* LiVSe2 (space group R3m): hybrid DFT (HSE06) a-axis lattice constant 3.375 angstrom, c lattice constant 20.12 angstrom, calculated density 5.415 g/cm³, average distance from each atom to its closest neighbor 2.516 angstrom, shortest nearest-neighbor distance 2.481 angstrom
* TiZr2TaSe8 (space group C2/m): r²SCAN+D3(BJ) a-axis lattice constant 25.39 angstrom, b 3.651 angstrom, c lattice constant 6.329 angstrom
* Ti2CuH2 (space group I4/mmm), (100) surface, 7.8 Å film: OFR2 vacuum work function 3.8 eV
* Cu2HgSiSeTe3 (space group Cm), zinc-for-mercury substitution, site fraction 1/4: optPBE-vdW calculated energy of the lowest unoccupied state relative to the highest occupied state 0.030 eV